Simulation summary

Task: estimate the r2SCAN+rVV10 result for the reaction Hf(NH3)2* + 4 F* → Hf vacancy + HfF4(NH3)2(g) at a top Hf atom (originally bonded to 6 F) on non-crystalline HfF4 (surface unit cell of 1.39 nm²) (remark: not checked against measurements; one site of one small amorphous model).
Answer: etch product desorption energy 3.87 eV

Q: What does HSE06 on r2SCAN geometries give for an O atom (bonded to 1 In, 1 Ga and 1 Zn; 2.82 Å from the defect) at interstitial H (charge +1; as a hydroxyl; nearest metals In at 2.5 Å, In at 2.7 Å, In at 2.7 Å, Ga at 2.7 Å and Ga at 2.8 Å) in amorphous InGaZnO4 (a-InGaZnO4) (remark: such values missed their lab check; a learned potential made the glass)?
A: The C_Q (e²qQ/h) of ¹⁷O is 4.55 MHz.

Q: What does rev-vdW-DF2 give for the band of the wag of SiH2 bonded to Cl and Ge (one mode per cell) at the reacting site after the step SiH2Cl2(g) → SiH2Cl* + Cl* (at two bonded surface atoms (bare Ge and bare Ge)) on Si(110) slab with H atoms on the remaining surface sites (1.3 nm² supercell) (remark: not checked against measurements; the product may have lower forms)?
A: The integrated IR absorption intensity per cell, polarised along the surface normal is 93 km/mol.

Q: What does LC-ωPBE-D3(BJ)/SMD//B3LYP-D4 with no outer waters give for the aqueous half-reaction [Cu(OH)2(H2O)3] + H⁺ + e⁻ ⇌ [Cu(OH)(H2O)] + 3 H2O (remark: the same calculation in ωB97M-V/SMD missed its lab check; the method's mean absolute error on like measurements is 0.44 V)?
A: The E⁰ vs. standard hydrogen electrode is 1.25 V.

Q: What does ωB97M-V/C-PCM//B3LYP-D4 give for the aqueous cleavage of the Sn-O bond of Sn(CH3)(OH)2-OSn(OH)2CH3 (a cluster model of a tin-oxo resist) by two HF (1 M pre-complexed etchant, +3 explicit H2O, new metal-ligand bond forms first) (remark: this method missed its lab check; includes the metal's uptake of water; the metal may hold too few waters; forms with a further bridge, which can be much lower, were left out)?
A: The Gibbs energy of the fourth intermediate relative to the separated reactants (with the bond whole and a new group other than water on the metal, 25 °C) is -70.8 kJ/mol, the G_rel of the 5th TS (Sn-O bond scission, T = 25 °C, referenced to separated reactants) is -43.8 kJ mol⁻¹ and the Gibbs free energy of the product complex relative to the separated reactants at 25 °C is -45.4 kJ mol⁻¹.

Task: estimate the HSE06 result for Sb_{Te} in rhombohedral GeTe (remark: this method missed its lab check).
Answer: maximum stable charge state 0.00 e and lower limit of the stable charge states -1 e

Task: estimate the B2GP-PLYP-D3(BJ)//ωB97X-D3(BJ) result for the gas-phase dissociation V(NMe2)4 → V(NMe2)3 + NMe2 (remark: not checked against measurements).
Answer: dissociation energy at 0 K 3.34 eV

Q: What does r2SCAN give for an O atom (bonded to 2 In and 1 Zn; 3.91 Å from the defect) at interstitial H (charge -1; as H on metal; nearest metals Zn at 1.7 Å, In at 2.0 Å, Ga at 2.9 Å, Zn at 2.9 Å and Zn at 3.2 Å) in non-crystalline In–Ga–Zn oxide with [In]:[Ga]:[Zn] = 3:1:2 (remark: not checked against measurements; a learned potential made the glass; usually not the lowest form at this charge; without the cell's charged background, about 0.2 eV higher per unit of positive charge; with the core hole its sign may differ)?
A: The initial-state oxygen 1s core-electron binding energy minus its mean value in the film without defects is -0.40 eV and the defect-induced initial-state shift in the O 1s binding energy of the same atom is 0.01 eV.

Task: estimate the r2SCAN+rVV10 on r2SCAN geometries result for one impact of a neutral 6.8 eV Xe atom on bare Pt(111) (incident at 30° from the normal, on a line that passes 0.53 Å from Pt at the top and 0.58 Å from Pt 2.3 Å below the top, slab at 0 K, at the moment of the greatest force on the projectile) (remark: not checked against measurements; one trajectory, not a mean).
Answer: potential energy with respect to the substrate at rest and the projectile at infinite separation 3.96 eV

Q: What does PBEsol give for polar orthorhombic (Pca21) Hf0.5Zr0.5O2 with Gd on 6.25% of the cation sites and compensating vacancies on 1.56% of the O sites ((111) film at -2% biaxial strain, one quasi-random Hf15Zr15Gd2O63 cell, uniform polarization reversal with oxygen crossing the cation planes, through Pbcm) (remark: the same calculation in r2SCAN+rVV10 missed its lab check; real films switch at far lower fields)?
A: The ideal coercive field from the steepest point of the switching energy profile, forward is 15.6 MV/cm and the intrinsic Ec from the steepest slope of the path (backward) is 15.0 MV/cm.

Task: estimate the HSE06 result for the (Vac_{Mg}–Vac_{Mg}) defect complex in rock-salt MgO (charge -2, spin 1, about D2h symmetry, nucleus: Mg with 6 O at 2.04 to 2.16 Å, 2.11 Å from the atom with the most spin, mean of 4 alike).
Answer: CQ(²⁵Mg) 5.10 MHz, asymmetry parameter η 0.04, Voronoi atomic spin population ρ -0.004 electrons, s-orbital spin population in the atom's PAW sphere -0.001 electrons and PAW-sphere p spin population of the atom -0.001 electrons

Q: What does HSE06 on r2SCAN+rVV10 geometries give for substitutionally doped 2H-WS2 (P63/mmc, Cl on S, site fraction 6.25%, N_Cl = 2.3×10²¹ cm⁻³) (non-SOC calculation, bulk layered phase, ordered array of charge-neutral dopants, undoped lattice constants from r2SCAN+rVV10) (remark: this method missed its lab check)?
A: The optical effective mass of the undoped host in the rigid-band approximation at the same electron concentration is 0.595 m0 and the unscreened plasma frequency ħω_p (rigid-band model of the undoped host, same electron density) is 2.31 eV.

Task: estimate the optB88-vdW//r2SCAN+rVV10 result for the reaction Hf(NMe2)4 → C8H23HfN4* + H* (by C-H scission; Hf(NMe2)4 = tetrakis(dimethylamido)hafnium) at a full inhibitor layer of butanethiol (bound by BuSH → C4H9S* + ½ H2; 5.6 per nm²), less one molecule per cell, on clean (110) facet of Cu (1.08 nm² surface unit cell) (remark: not checked against measurements; the inhibitors move aside, over an unknown barrier).
Answer: ΔETS (vs. separated reactants) 1.05 eV and activation barrier relative to the adsorbed state 2.07 eV

Q: What does rev-vdW-DF2 give for the reaction Al(dmap)Cl* → Al(dmap)* + Cl* on Al/Ni-terminated NiAl(110) (dmap: 1-dimethylamino-2-propoxide)?
A: The aluminum-chlorine distance in the activated complex (bond being broken) is 3.34 Å, the absolute value of the transition-state imaginary frequency, frozen slab is 27 cm^-1, the net Bader charge of the adsorbate at the transition state is -0.13 e and the zero-point vibrational energy correction to the forward reaction barrier is -0.02 eV.

Task: estimate the rev-vdW-DF2 result for SiF2 adsorbed on Ru(0001) (remark: this method missed its lab check).
Answer: E_ads (negative if bound) -2.76 eV and E_f [HF(g)/SiH4(g)/H2(g) reference] -3.85 eV

Task: estimate the r2SCAN with half a core hole result for an O atom (neighbours Ga at 1.87 Å (which has 3 O), Ga at 1.87 Å (4 O), Ga at 1.94 Å (5 O); 2.42 Å from the defect) at an O vacancy (charge 0; the missing O was bonded to 3 Ga; nearest metals Ga at 1.3 Å, Ga at 1.7 Å, Ga at 3.0 Å, Ga at 3.2 Å and Ga at 3.3 Å) in amorphous Ga2O3 (a-Ga2O3) (smeared by 1 eV, energy axis anchored to the peak position measured for ZnO) (remark: not checked against measurements; a learned potential made the glass; includes a lasting rearrangement of the glass).
Answer: peak absorption cross section at the oxygen K edge (1st peak out of 4) 1.11 Mb, O K-edge XAS peak cross-section (peak 2 of 4) 0.96 Mb, O K-edge XAS peak height (absolute cross section, 3rd of 4 peaks) 1.03 Mb and O K-edge NEXAFS peak height (absolute cross section, 4th of 4 peaks) 0.64 Mb

Q: What does a mean-field microkinetic model on rev-vdW-DF2 (worse than guessing on published processes) give for thermal atomic layer deposition of RhAl from Rh(CH2CHCH2)3, followed by Al(CH3)2Cl and then H2, on the mixed Al/Rh-terminated RhAl(110) surface (doses: 10 Pa for 2 s then 100 Pa for 10 s then 100 Pa for 10 s, with 5 s purges) (remark: this model missed its lab check; the model has no sink for the precursor's carbon, so any that stays limits growth; no growth of RhAl, with solid C favoured; that may be false, as this functional puts deposition too far uphill; not yet steady)?
A: The net per-cycle Al growth at 100 °C is 0.060 atoms/nm² and the net per-cycle Rh growth at 100 °C is 0.059 atoms/nm².

Task: estimate the r2SCAN+rVV10 result for a bilayer of α-In2Se3 (fourfold side down) on α-In2Se3 (fourfold side up) sliding from AcBbA BaAcB to AcBbA CbBaC stacking (stacking listed bottom to top, anions in uppercase) (remark: not checked against measurements).
Answer: lattice constant a (taken from the isolated layer and kept fixed) 4.028 Å, magnitude of the electrostatic potential step across a lone α-In2Se3 layer on this lattice 1.364 V, interlayer binding energy (in AcBbA CbBaC stacking) 15.10 meV/Å² and peak interlayer shear stress (out of AcBbA CbBaC stacking) 321 MPa

Q: What does HSE06 on r2SCAN geometries give for an O atom (neighbours Ga at 1.83 Å (which has 4 O), Ga at 1.90 Å (4 O), Zn at 1.92 Å (3 O); 2.69 Å from the defect) at an O vacancy holding two H (charge +1; as two H on metals; the missing O was bonded to 1 Ga and 2 Zn; nearest metals Ga at 1.9 Å, Zn at 2.0 Å, Zn at 2.2 Å, Zn at 3.2 Å and Ga at 3.3 Å) in non-crystalline In–Ga–Zn oxide with [In]:[Ga]:[Zn] = 1:1:2 (remark: a learned potential made the glass; the structure isn't a minimum in HSE06; this form is never the stable one in HSE06)?
A: The ¹⁷O isotropic hfcc is -5.9 MHz, the smallest-magnitude principal component of the oxygen-17 hyperfine interaction is 7.5 MHz, the intermediate-magnitude principal value of the ¹⁷O hyperfine tensor is 7.7 MHz and the largest-magnitude ¹⁷O A-tensor principal component is -32.9 MHz.

Task: estimate the PBEsol + Boltzmann transport with a constant relaxation time result for Mg3Au (P63/mmc) (r2SCAN structure) (remark: the same calculation in r2SCAN missed its lab check on Hall coefficients for a constant mean free path).
Answer: normal Hall coefficient at 295 K (low field along a, negative for n-type conduction) 2.33 ×10⁻¹⁰ m³/C, ordinary Hall coefficient R0 in the low-field limit (T = 295 K, H ∥ c, negative for electrons) 1.66 ×10⁻¹⁰ m³/C and direction-averaged ordinary low-field Hall coefficient RH at 295 K (negative for electrons) 2.11 ×10⁻¹⁰ m³/C

Task: estimate the one-shot HSE06 on r2SCAN+rVV10 orbitals and geometries result for a slab model of the orthorhombic Pca21 HfO2 (011) surface (free-standing, 8 cation layers) (c-axis polarization, 5 H2O added to each side of the slab, in-plane cell area 37 Å²) (remark: not checked against measurements).
Answer: parent-crystal ΔE vs. bulk monoclinic (P21/c) 71.9 meV per cation

Q: What does HSE06 on r2SCAN+rVV10 geometries give for wurtzite-type GaN with scandium substituted on 16.7% of the cation sites ((0001) film, -2% biaxial strain, Ga40Sc8N48 SQS cell, homogeneous polarization switching via the h-BN-like structure)?
A: The calculated E_gap (at the transition state) is 3.42 eV.

Q: What does r2SCAN give for an O atom (bonded to 3 In and 1 Zn; 3.74 Å from the defect) at interstitial H (charge -1; as a hydroxyl; nearest metals Zn at 2.1 Å, In at 2.5 Å, In at 2.5 Å, In at 2.6 Å and In at 3.2 Å) in amorphous In-Zn oxide (In:Zn = 5:1) (remark: such values missed their lab check; a learned potential made the glass; it may ionize in a larger cell; metals trap two of the electrons, and in HSE06 such forms are almost never as stable as charge +1)?
A: The C_Q (e²qQ/h) of ¹⁷O is -3.05 MHz and the electric field gradient asymmetry parameter is 0.51.

Task: estimate the harmonic transition-state theory on RPBE//rev-vdW-DF2 result for the conversion of adsorbed IrCl(CO)3 and adsorbed aluminum into adsorbed Ir(CO)3 and adsorbed AlCl on Ir(111).
Answer: base-10 logarithm of the per-site forward rate constant in s⁻¹ at 200 °C and unit coverages 11.8, base-10 logarithm of the per-site forward rate constant in s⁻¹ at 300 °C and unit coverages 12.0, base-10 logarithm of the per-site forward rate constant in s⁻¹ at 400 °C and unit coverages 12.1 and lg(k_rev/s⁻¹) at 300 °C, site-normalised, unit coverages -5.4

Task: estimate the ωB97M-V/SMD//B3LYP-D4 result for the first transition state in the aqueous oxidation of the Si-Ge bond of Si(GeH3)(OH)2-GeH3 (a cluster model of SiGe) by HO2⁻ (3 further explicit waters, etchant at 1 mol/L, multistep oxidation; at this point: Si-O forms).
Answer: Wiberg bond order (WBO) of the silicon–germanium bond to the leaving group 0.90, IAO-derived charge of the silicon center 1.17 e, intrinsic atomic orbital (IAO) charge of the departing germanium 0.16 e and Si-O WBO (bond being formed) 0.18

Q: What does r2SCAN-D4//ωB97X-D3(BJ) give for gaseous ZrCl4(NMe3) (name: tetrachloro(trimethylamine)zirconium) (remark: not checked against measurements)?
A: The VIE is 9.87 eV, the IE_ad (cation made up of loosely associated fragments) is 8.14 eV, the vertical EA is 0.66 eV, the adiabatic electron affinity (EA_a) is 1.09 eV and the vertical detachment energy of the anion is 1.37 eV.

Q: What does optB88-vdW//r2SCAN+rVV10 give for the reaction O-H* + HfCp(OMe)3 → O-Hf(C5H5)(OMe)2* + MeOH (HfCp(OMe)3 = (cyclopentadienyl)trimethoxohafnium) on amorphous SiO2 with 4.1 OH per nm² (1.45 nm² cell) (remark: not checked against measurements; one patch of a glass that a learned potential made; the slab has a lower form)?
A: The reaction energy with the products still adsorbed, referenced to the separated reactants is -1.89 eV, the reaction energy from the separated reactants to the separated products is -1.27 eV and the desorption energy of the gaseous by-product is 0.62 eV.

Task: estimate the r2SCAN+rVV10 result for a vacuum-separated Hf0.5Zr0.5O2 (010) slab containing 6 cation layers and constructed from the monoclinic structure (space group P21/c) (Hf planes alternating with Zr planes, each surface with 2 excess O bound as peroxo species per 27 Å² cell) (remark: the same calculation in HSE06 missed its lab check; the k-mesh can miss a band edge).
Answer: average bulk-referenced IP of the two surfaces 8.18 eV

Task: estimate the r2SCAN result for one O atom captured by the C monovacancy in TaC (Fm-3m) (O at a site neighboring 6 Ta).
Answer: d_min(O-Ta) 2.38 Å and O offset from the closest perfect-lattice C position (a vacancy) 0.00 Å

Q: What does r2SCAN+rVV10 give for one In atom on free-standing graphene with a single C vacancy whose 3 rim atoms are replaced by N (at the transition state for passing through)?
A: The distance of the atom from the monolayer mid-plane is 0.33 Å, the Bader charge of In is 1.57 e, the Hirshfeld magnetic moment of In is 0.05 μ_B, the total magnetic moment is 0 μ_B, the shortest In–N interatomic distance is 2.02 Å and the shortest In–C interatomic distance is 2.03 Å.

Q: What does scalar-relativistic r2SCAN give for an isolated neutral C–Re atom pair (lowest electronic state found, relative to the separated-atom limit) (remark: not checked against measurements; lacks spin-orbit coupling, which matters here)?
A: The interaction energy at a separation of 1.4 Å is -2.826 eV and the interaction energy at a separation of 1.5 Å is -4.962 eV.

Q: What does RPBE//PBE0-D3(BJ) give for the gas-phase reaction Al(C2H5)F2 → AlHF2 + C2H4 (remark: the same calculation in ωB97M-V missed its lab check on main-group barriers)?
A: The enthalpy of activation at 298 K for a single step is 151.0 kJ mol⁻¹.